When TiVCu (P4/nmm, no. 129) is calculated with r²SCAN, the absolute value of the nuclear quadrupole coupling constant of vanadium is 2.41 MHz, the highest-frequency V NQR line is 0.513 MHz, the electric field gradient Vzz at Cu is -0.82 ×10²¹ V/m², the EFG asymmetry (Cu) is 0.34, the absolute value of the nuclear quadrupole coupling constant of copper is 4.37 MHz and the highest-frequency Cu NQR line is 2.23 MHz.
We ran r²SCAN on PrCrGe3 (P6_3/mmc, no. 194) and found that its absolute value of the nuclear quadrupole coupling constant of germanium is 9.75 MHz and its highest-frequency Ge NQR line is 1.62 MHz.
We ran r²SCAN on Th2N2Se (P-3m1) and found that its absolute value of the nuclear quadrupole coupling constant of nitrogen is 0.363 MHz, its highest-frequency N NQR line is 0.272 MHz, its electric field gradient Vzz at Se is 5.11 ×10²¹ V/m² and its EFG asymmetry (Se) is 0.00.
We ran r²SCAN on ScRu2Al (Imm2, no. 44) and found that its absolute value of the nuclear quadrupole coupling constant of aluminum is 4.56 MHz and its highest-frequency Al NQR line is 1.36 MHz.
We ran r2SCAN+U on MgMnGe2O6 (P2_1/c, no. 14) and found that its absolute value of the nuclear quadrupole coupling constant of manganese is 12.7 MHz and its highest-frequency Mn NQR line is 3.52 MHz.
When VCuAl2 (P4/mmm, no. 123) is calculated with r²SCAN, the absolute value of the nuclear quadrupole coupling constant of copper is 22.4 MHz, the highest-frequency Cu NQR line is 11.2 MHz, the electric field gradient Vzz at Al is 1.61 ×10²¹ V/m², the EFG asymmetry (Al) is 0.73, the absolute value of the nuclear quadrupole coupling constant of aluminum is 5.72 MHz and the highest-frequency Al NQR line is 1.58 MHz.
We ran r2SCAN+rVV10 on BaSrAg2As2 (P-3m1, no. 164) and found that its absolute value of the nuclear quadrupole coupling constant of strontium is 1.48 MHz, its highest-frequency Sr NQR line is 0.246 MHz, its electric field gradient Vzz at Ag is 19.6 ×10²¹ V/m², its EFG asymmetry (Ag) is 0.00, its electric field gradient Vzz at As is -9.74 ×10²¹ V/m² and its EFG asymmetry (As) is 0.00.
We ran r2SCAN+rVV10 on RbCaSnCl5 (C2/c, no. 15) and found that its absolute value of the nuclear quadrupole coupling constant of calcium is 1.62 MHz, its highest-frequency Ca NQR line is 0.321 MHz, its electric field gradient Vzz at Sn is 5.72 ×10²¹ V/m² and its EFG asymmetry (Sn) is 0.79.
We ran r²SCAN on Gd3Mg3InGa2 (P-62m, no. 189) and found that its absolute value of the nuclear quadrupole coupling constant of magnesium is 1.18 MHz, its highest-frequency Mg NQR line is 0.318 MHz, its electric field gradient Vzz at In is -3.50 ×10²¹ V/m², its EFG asymmetry (In) is 0.20, its absolute value of the nuclear quadrupole coupling constant of indium is 65.3 MHz and its highest-frequency In NQR line is 10.8 MHz.
When magnesium metavanadate (C2/m, no. 12) is calculated with r²SCAN, the absolute value of the nuclear quadrupole coupling constant of vanadium is 2.86 MHz and the highest-frequency V NQR line is 0.576 MHz.
We ran r2SCAN+U on CuGeTeO6 (C2/c, no. 15) and found that its absolute value of the nuclear quadrupole coupling constant of germanium is 24.5 MHz, its highest-frequency Ge NQR line is 3.97 MHz, its electric field gradient Vzz at Te is 8.45 ×10²¹ V/m² and its EFG asymmetry (Te) is 0.37.
When ScZr3Pd4 (I4/mmm, no. 139) is calculated with r²SCAN, the absolute value of the nuclear quadrupole coupling constant of palladium is 21.8 MHz and the highest-frequency Pd NQR line is 6.24 MHz.
When Ca2ZrO4 (Pbam, no. 55) is calculated with r²SCAN, the absolute value of the nuclear quadrupole coupling constant of zirconium is 46.1 MHz and the highest-frequency Zr NQR line is 12.6 MHz.
We ran r²SCAN on ZrAu6Ga (C2/m, no. 12) and found that its absolute value of the nuclear quadrupole coupling constant of gallium is 23.2 MHz and its highest-frequency Ga NQR line is 12.4 MHz.
When La2Ni3RuGa4 (P-4m2, no. 115) is calculated with r²SCAN, the absolute value of the nuclear quadrupole coupling constant of ruthenium is 73.8 MHz and the highest-frequency Ru NQR line is 22.1 MHz.
When BaPuBr6 (R-3, no. 148) is calculated with r2SCAN+U, the absolute value of the nuclear quadrupole coupling constant of bromine is 100 MHz and the highest-frequency Br NQR line is 50.6 MHz.
We ran r²SCAN on MgPtSbO6 (P-31c, no. 163) and found that its absolute value of the nuclear quadrupole coupling constant of antimony is 98.8 MHz, its highest-frequency Sb NQR line is 29.6 MHz, its electric field gradient Vzz at O is -10.4 ×10²¹ V/m², its EFG asymmetry (O) is 0.68, its absolute value of the nuclear quadrupole coupling constant of oxygen is 6.42 MHz and its highest-frequency O NQR line is 1.79 MHz.
We ran r2SCAN+U on Ac3Cu2MnO9 (P-3m1) and found that its absolute value of the nuclear quadrupole coupling constant of manganese is 15.4 MHz and its highest-frequency Mn NQR line is 4.63 MHz.
We ran r²SCAN on LiAm2RuO6 (P21/c) and found that its absolute value of the nuclear quadrupole coupling constant of ruthenium is 22.4 MHz and its highest-frequency Ru NQR line is 5.96 MHz.
When TlUVO6 (C2) is calculated with r²SCAN, the absolute value of the nuclear quadrupole coupling constant of vanadium is 7.16 MHz and the highest-frequency V NQR line is 1.49 MHz.
We ran r²SCAN on Ca2Co3Ir2B4 (Fmmm, no. 69) and found that its absolute value of the nuclear quadrupole coupling constant of boron is 0.715 MHz and its highest-frequency B NQR line is 0.372 MHz.
When C6H10BaNiO11 (Cc, no. 9) is calculated with r2SCAN+U+rVV10, the absolute value of the nuclear quadrupole coupling constant of nickel is 5.62 MHz and the highest-frequency Ni NQR line is 3.07 MHz.
When HfZrCo2 (P4/mmm, no. 123) is calculated with r²SCAN, the absolute value of the nuclear quadrupole coupling constant of zirconium is 1.74 MHz, the highest-frequency Zr NQR line is 0.522 MHz, the electric field gradient Vzz at Co is 0.36 ×10²¹ V/m², the EFG asymmetry (Co) is 0.85, the absolute value of the nuclear quadrupole coupling constant of cobalt is 3.65 MHz and the highest-frequency Co NQR line is 0.722 MHz.
We ran r²SCAN on CaEu2SbO6 (P21/c) and found that its absolute value of the nuclear quadrupole coupling constant of antimony is 27.8 MHz and its highest-frequency Sb NQR line is 7.75 MHz.